First-principles data

formula & space group & method & VB1–VB2 splitting [eV] \\
\hline
RuLi3H7 & P4_2/mnm & DFT-r2SCAN & 0.00 \\
mixed-valence perovskite AuCsI3 & - & r2SCAN+rVV10 & 0.39 \\
NbBa3NaO6 & R-3c & DFT-r2SCAN & 0.00 \\
Cs5HBr4 & I4/mmm & r2SCAN+rVV10 & 1.93 \\
AgLaPoS & R-3m & r2SCAN+rVV10 & 0.00 \\
PtSrF6 & R-3 & DFT-r2SCAN & 0.00 \\
ordered Mg0.25Cd0.75Br2 & R-3m & r2SCAN+rVV10 & 0.00 \\
Rb2GeCl4F2 & C2/m & r2SCAN+rVV10 & 0.47 \\
Mg2ZrS4 & P4122 & DFT-r2SCAN & 0.00 \\
YCaNaCl6 & P-31c & r2SCAN+rVV10 & 0.02 \\
SeS & C2 & r2SCAN+rVV10 & 0.68 \\
Sr4Ta2O9 & P63/m & DFT-r2SCAN & 0.00 \\
Rb5AuH4 & C2/m & r2SCAN+rVV10 & 0.07 \\
C6H9NO7S & P-1 & r2SCAN+rVV10 & 0.02 \\
FrK2Ag3As2 & R-3m & r2SCAN+rVV10 & 0.00 \\
AgH3F4 & R-3c & DFT-r2SCAN & 0.00 \\